First-principles data

According to r²SCAN+rVV10, NpB2O6 in C2 has an n-type DOS effective mass of 37 m_e, an effective density of states in the conduction band at 300 K of 5.5e+21 cm^-3, a spacing of the two lowest conduction bands in the spin channel of the CBM of 0.35 eV, a mdh* of 28 m_e, an effective valence band density of states (300 K) of 3.7e+21 cm^-3 and a valence-band separation Ev1 − Ev2 within the VBM spin channel of 1.06 eV.
At the r2SCAN level, intermetallic TiZn4 in Imma shows an ε2 at 0.5 eV excluding the intraband (Drude) term of 48, an ε2 at 0.75 eV excluding the intraband (Drude) term of 40, an ε2 at 1 eV excluding the intraband (Drude) term of 31, an ε2 at 1.25 eV excluding the intraband (Drude) term of 26, an ε2 at 1.5 eV excluding the intraband (Drude) term of 24 and an ε2 at 2 eV excluding the intraband (Drude) term of 17.
According to r2SCAN, barium aluminum rhodium oxide (Ba5AlRh2O11) in Pnma has a Ba 5p orbital occupancy per atom of 5.9, a VBM-referenced center of mass of the occupied Ba 5p partial DOS of -11.56 eV, an Al 3p orbital occupancy per atom of 0.8, a VBM-referenced center of mass of the occupied Al 3p partial DOS of -3.57 eV, a Rh 4d orbital occupancy per atom of 6.8 and a VBM-referenced center of mass of the occupied Rh 4d partial DOS of -3.97 eV.
At the r2SCAN level, intermetallic SrMg2InSn2 in P-3m1 shows a DOS at EF of 0.41 per eV per atom.